r2SCAN+rVV10 gives the CoGa(110)/WSe₂(0001) interface (remark: this method failed a lab check: work of separation) a W_sep of 0.635 J/m². r2SCAN+rVV10 predicts that Fm-3m LaS(100) on Fm-3m CaSe(100) (remark: this method failed a lab check: work of separation) has a W_sep of 1.31 J/m².